| crystal | space group | case | theory | theoretical band gap [eV] |
|---|---|---|---|---|
| ZrNbN2 | P4/mmm | +3.38% shear strain between [110] and [001] | hybrid DFT (HSE06) | 0.0 |
| Sr3PbTe4 | P4/mmm | - | WC | 1.3 |
| YMg3 | P6_3/mmc | on the lattice of YAl3 | hybrid DFT (HSE06) | 0.0 |
| InGa3NAs3 | Pm | +3% biaxial strain in the (010) plane, other dimensions held | r2SCAN+D3(BJ) | 0.0 |
| KAlSeTe | I2_12_12_1 | +2.4% uniaxial strain along [010] | DD-r2SCANH | 4.0 |
| WHfS4 | P-6m2 | - | MS-B86bl | 0.0 |
| Tl2SiCl6 | Fm-3m | - | N12 | 3.6 |
| cubic perovskite SrSiO3 | - | +3% uniaxial strain along [110], other dimensions held | LC-ωPBE | 10.0 |